Crystal & Symmetry & Functional & Density of states N(E) averaged over approximately E$_{F}$ ± 0.4 eV [states/eV per atom] \\
\hline
molybdenum monophosphide (MoP) & P6$_{3}$/mmc & r2SCAN+rVV10 & 0.398 \\